Calculated properties

- Al4Ni3Co (space group Im-3m): r2SCAN calculated VBM–CBM gap 0.00 eV
- Ge2S4F (space group C2221): r²SCAN+rVV10 calculated VBM–CBM gap 1.95 eV